Simulation summary

Q: What does harmonic transition-state theory on RPBE//rev-vdW-DF2 give for the reaction cyclo[C(CH3)CH2CH2CH2CH]* → cyclo[C(CH3)CH2CH2CHCH]* + H* on Si-terminated ZrSi2(021) (axes c < a < b) (remark: the reactant is unbound in this method, so this means little)?
A: The log10 of the forward rate constant in s⁻¹ at 200 °C is 2.6, the log10 of the forward rate constant in s⁻¹ at 300 °C is 4.4 and the log10 of the forward rate constant in s⁻¹ at 400 °C is 5.7.

Task: estimate the harmonic transition-state theory on rev-vdW-DF2 result for the reaction MoH2Cp2* → MoHCp2* + H* on Mo(321) precovered with 6.6 CO per nm² (1.67 nm² of surface per periodic cell) (remark: this method missed its lab check on clean surfaces' barriers; an adsorbate's ring lies on the surface, and has nearly left its metal; may be too fast, as any rise to the separated fragments isn't counted).
Answer: log10 of the forward rate constant in s⁻¹ at 200 °C 9.3, log10 of the forward rate constant in s⁻¹ at 300 °C 10.0 and log10 of the forward rate constant in s⁻¹ at 400 °C 10.5